DFT results

formula; system; theory; remark; result
fluorinated m-HfO2(-111) at a coverage of 18.3 F atoms nm⁻²; Mo atom (bonded to O and 4 Cl, and to F of the surface) of intact adsorbed MoOCl4, coverage 0.76 per nm²; HSE06 ΔSCF on r²SCAN+rVV10 geometries; "not checked against measurements; the surface is metastable, as it has a lower form; less sure for a transition metal in a compound"; Mo 3d5/2 core-level shift relative to Mo bonded to O and 4 Cl in gas-phase MoOCl4 -0.92 eV
clean Ru(0001); Mo atom (bonded to 8 C, and to 4 Ru of the surface) of intact adsorbed Mo(C6H6)2, coverage 0.99 per nm²; PBEsol ΔSCF on r²SCAN+rVV10 geometries; "not checked against measurements; partly dissociated, with a bond stretched by over 18%; at best metastable, as a reacted form is lower; less sure for a transition metal in a compound"; work-function-corrected Mo 3d5/2 binding energy shift vs. Mo with 12 bonded C neighbours in Mo(C6H6)2 vapour (Φ of the adsorbate-free surface added) 0.56 eV
amorphous SiO2 surface with OH at an areal density of 4.1 nm⁻²; "Mo atom (in Cl3Mo; bonded to 3 Cl, and to 2 O of the surface) of the adsorbed product of the step O-H* + O-MoCl4* → (O)2MoCl3* + HCl (earlier: MoCl5 binds at O-H and loses Cl as HCl), coverage 0.69 per nm²"; PBEsol ΔSCF on r²SCAN+rVV10 geometries; "not checked against measurements; one small patch, and a learned potential made the glass; the surface is metastable, as it has a lower form; the product may have lower forms; less sure, as electrons probably drifted into a level that the hole pulls down; about the mean of a spin-split line; functionals disagree widely; less sure for a transition metal in a compound"; Mo 3d5/2 chemical shift relative to Mo bonded to 6 C in gas-phase hexacarbonylmolybdenum(0) 3.34 eV
bare diamond(100), with symmetric dimers (2×1); Mo atom (bonded to 2 O and 2 Cl, and to 2 C of the surface) of intact adsorbed MoO2Cl2, coverage 0.99 per nm²; PBEsol ΔSCF on r²SCAN+rVV10 geometries; "not checked against measurements; partly dissociated, with a bond stretched by over 18%; less sure, as electrons probably drifted into a level that the hole pulls down; less sure for a transition metal in a compound"; Mo 3d5/2 BE shift relative to gas-phase MoO2Cl2 (Mo bonded to 2 O and 2 Cl) -3.12 eV
Mo(110)-(2×1) with 0.5 ML of O in threefold hollow sites; Mo atom (bonded to O and 4 Cl, and to O of the surface) of intact adsorbed MoOCl4, coverage 0.89 per nm²; RPBE ΔSCF on r²SCAN+rVV10 geometries; "not checked against measurements; partly dissociated, with a bond stretched by over 18%; at best metastable, as a reacted form is lower; about the mean of a spin-split line; less sure for a transition metal in a compound"; Mo 3d5/2 CLS after adding the surface's pre-adsorption work function (ref. Mo bonded to O and 4 Cl in MoOCl4 gas) -5.86 eV
clean Si(111)-(2×2) adatom–rest-atom surface; "Mo atom (in ClMoO2; bonded to 2 O and Cl, and to Si of the surface) of reacted MoO2Cl2 (split into ClMoO2 (on Si) and Cl (on Si)), coverage 0.65 per nm²"; PBEsol ΔSCF on r²SCAN+rVV10 geometries; "not checked against measurements; the real surface's full reconstruction is left out; other products may be lower; less sure, as electrons probably drifted into a level that the hole pulls down; about the mean of a spin-split line; less sure for a transition metal in a compound"; Mo 3d5/2 BE shift relative to gas-phase MoO2Cl2 (Mo bonded to 2 O and 2 Cl) -5.38 eV
bare C54-TiSi2(001); Mo atom (bonded to O and 4 Cl, and to 2 Si and Ti of the surface) of intact adsorbed MoOCl4, coverage 0.64 per nm²; PBEsol ΔSCF on r²SCAN+rVV10 geometries; "not checked against measurements; the thin slab distorts; the surface is metastable, as it has a lower form; partly dissociated, with a bond stretched by over 18%; at best metastable, as a reacted form is lower; about the mean of a spin-split line; less sure for a transition metal in a compound"; Mo 3d5/2 CLS after adding the surface's pre-adsorption work function (ref. Mo bonded to O and 4 Cl in MoOCl4 gas) -7.31 eV
clean Pt(111); "Mo atom (in C5MoO5; bonded to 4 C and O, and to 2 Pt of the surface) of reacted Mo(CO)6 (split into C5MoO5 (on Pt) and CO (on Pt)), coverage 0.94 per nm²"; PBEsol ΔSCF on r²SCAN+rVV10 geometries; "not checked against measurements; other products may be lower; less sure for a transition metal in a compound"; Mo 3d5/2 core-level shift vs. Mo bonded to 6 C in gaseous molybdenum hexacarbonyl (adsorbate-free surface work function added) -1.27 eV
amorphous Al2O3 surface with OH at an areal density of 7.2 nm⁻²; Mo atom (bonded to 4 N) of intact adsorbed Mo(NtBu)2(NMe2)2, coverage 0.45 per nm²; PBEsol ΔSCF on r²SCAN+rVV10 geometries; "not checked against measurements; one small patch, and a learned potential made the glass; the surface is metastable, as it has a lower form; at best metastable, as a reacted form is lower; a bond of the surface opens; less sure for a transition metal in a compound"; core-level Mo 3d5/2 binding-energy shift (relative to Mo bonded to 4 N in gaseous Mo(NtBu)2(NMe2)2) 0.66 eV
H-terminated Ge(111) (one H per top-layer Ge atom); "Mo atom (in ClMoO2; bonded to 2 O and Cl, and to Ge of the surface) of the adsorbed product of the step Ge-H* + MoO2Cl2 → Ge-MoO2Cl* + HCl, coverage 0.80 per nm²"; PBEsol ΔSCF on r²SCAN+rVV10 geometries; "not checked against measurements; the product may have lower forms; less sure, as electrons probably drifted into a level that the hole pulls down; less sure for a transition metal in a compound"; Mo 3d5/2 BE shift relative to gas-phase MoO2Cl2 (Mo bonded to 2 O and 2 Cl) -4.11 eV